Calculated properties

Within DFT-HSE06, carbon-site phosphorus (P_{C}) in rhombohedral UB₂C (R-3m) (1 out of 6) (remark: doubtful: it includes the strain energy of another functional's geometry) is found to have a ΔE_sub of 1.5 eV.
orthorhombic W₂VReS₈ (tungsten vanadium rhenium sulfide) (Imm2) was studied in TASK, where its calculated maximum gap around the Fermi energy equals 0.635 eV and its calculated E_gap (HOMO-LUMO) equals 0.635 eV.
Within DFT-PBEsol, hexagonal intermetallic MgScGa (P-62m) (remark: without LO-TO splitting) is found to have a highest phonon wavenumber at q = 0 (without LO–TO splitting) of 332 cm⁻¹.
Sulfur-site chlorine (Cl_{S}) in rhombohedral Sc₂InS (scandium indium sulfide) (R-3m) (1 out of 7) was studied in DFT-PBEsol, where its density of states N(E) averaged over approximately E_F ± 0.4 eV equals 0.487 states/eV per atom.
Tellurium-site antimony (Sb_{Te}) (next to 5 Ge and 1 Sn) in monoclinic Sn₃Ge₃S₂Te₄ (Cm) (12.5% Sb-doped) was studied in DFT-PBEsol, where its calculated maximum gap around the Fermi energy equals 0.203 eV and its calculated E_gap (HOMO-LUMO) equals 0.000 eV.
Within HISS, orthorhombic Ta₄B₇P (Pmm2) (intermediate pair) (remark: doubtful: it includes the strain energy of another functional's geometry) is found to have an energy of the pair relative to the two isolated defects of -1.077 eV.
A neutral missing scandium atom (v_{Sc}) (site 1 of 2) in monoclinic Y₄Sc₃InN₈ (yttrium scandium indium nitride) (P2/m) (32-atom host supercell) was studied in DFT-r2SCAN, where its total spin magnetic moment of the cell equals 2.955 Bohr magnetons and its largest local magnetic moment (spin contribution) equals 0.387 Bohr magnetons.
Within DFT-PBEsol, the (010) face of monoclinic Mg₂C₃ (magnesium carbide) (C2/m) (9.3-Å-thick slab) is found to have a surface energy per unit area of 0.8 J/m^2.
A neutral V-on-Co antisite (next to 8 Si) in VCo3Si5 (I-4m2) (36-atom cell, from the pure elements) was studied in DFT-r2SCAN, where its formation energy E_f equals 2.6 eV.
the hexagonal intermetallic Au₃Cu₂Zn₃ (10-10) surface (P-62m) (6.0-Å-thick slab) was studied in DFT-r2SCAN, where its average nearest-neighbour interatomic distance equals 2.571 Å, its z_max − z_min of the slab's atomic positions equals 4.182 Å and its minimum atomic pair distance r_min equals 2.487 Å.
Within DFT-r2SCAN, rhombohedral RbAu₃Si (rubidium gold silicide) (R3m) is found to have an average volume per atom of 23 A^3/atom.
Within rev-vdW-DF2, triclinic PdGeSe₄ (P-1) is found to have a density of states N(E) averaged over approximately E_F ± 0.4 eV of 0.366 states/eV per atom.
Within HSE03, cubic intermetallic Sc₂IrAl (Fm-3m) is found to have a density of states N(E) averaged over approximately E_F ± 0.4 eV of 0.302 states/eV per atom.
Within BEEF-vdW, germanium-site aluminum (Al_{Ge}) (site 2 of 2) in monoclinic SnGe₂SiSe₈ (P2) (1 out of 8) (remark: doubtful: the moment doesn't fit the electron count, so bands are partly filled on this k-mesh) is found to have a total spin magnetic moment of the cell of 0.764 Bohr magnetons and a largest local magnetic moment (spin contribution) of 0.061 Bohr magnetons.
O substituting for Cl (4-fold site) in KCdCl3 (Imma) (1 in 18) was studied in DFT-HSE06, where its calculated maximum gap around the Fermi energy equals 3.015 eV, its calculated E_gap (HOMO-LUMO) equals 3.015 eV, its total spin magnetic moment of the cell equals 1 Bohr magnetons and its largest local magnetic moment (spin contribution) equals 0.913 Bohr magnetons.
A film with its surfaces parallel to the (11-20) planes of intermetallic BaLaAu₄ (thickness ≈ 7 Å, indices referred to the ordered cell) was studied in mTASK, where its work function φ equals 2.5 eV.
Within TASK, the (100) surface of La2WO6 (Pmn21) (11.0 Å film) is found to have a VBM depth below vacuum of 7.1 eV.
Within HSE06+D3(BJ), a free-standing 2D crystal of monoclinic NbTi₂Sn₂S₁₀ (niobium titanium tin sulfide) (C2/m) (2 monolayers) (remark: doubtful: the cells may differ in a second way, such as a distortion that only some of them made, so their differences needn't come from the stated change) is found to have a work function φ of 5.9 eV.
Within DFT-HSE06, monoclinic GaAlPSb (Pm) is found to have a calculated maximum gap around the Fermi energy of 0.654 eV and a calculated E_gap (HOMO-LUMO) of 0.654 eV.
Within DFT-r2SCAN, a (100) film of Ir8Rh (about 8 Å thick ({110} on the underlying cubic axes), with Co for the outermost Ir) is found to have a work function φ of 4.5 eV.
Within DFT-r2SCAN, tetragonal Zr₅S₄ (zirconium sulfide) (I4/m) is found to have an average volume per atom of 21 A^3/atom.
The (101) surface of WMo4Si3 (I4/mcm) (10.9 Å film) was studied in r²SCAN+SOC (remark: doubtful: it includes the strain energy of another functional's geometry), where its surface energy per unit area equals 2.4 J/m^2.
Tellurium-site bismuth (Bi_{Te}) (site 1 of 3) in monoclinic Cd₄Hg₄S₅Te₃ (Pm) (1 out of 6) was studied in HSE03 (remark: doubtful), where its total spin magnetic moment of the cell equals 0.500 Bohr magnetons and its largest local magnetic moment (spin contribution) equals 0.139 Bohr magnetons.
The (001) face of tetragonal Cu₄MnTe₄ (copper manganese telluride) (I-42m) (17.7-Å-thick slab) was studied in DFT-HSE06, where its density of states N(E) averaged over approximately E_F ± 0.2 eV equals 0.384 states/eV per atom, its spin polarisation near the Fermi level equals 27.50 % and its largest local magnetic moment (spin contribution) equals 4.252 Bohr magnetons.